First-principles data

Crystal & Space group & Case & Method & Result \\
\hline
hexagonal lanthana & - & Hf substitutional on La & HSE06 hybrid DFT & total spin moment for q = +1 0 μB; total spin moment for q = -1 0 μB \\
NaLi2CuBr4 (sodium lithium copper bromide) & I-42m & Br-site vacancy & HSE06 hybrid DFT & charge-state transition level (+1/−1) referenced to the VBM 2.76 eV; charge-state transition level (+1/−1) under the CBM 1.27 eV \\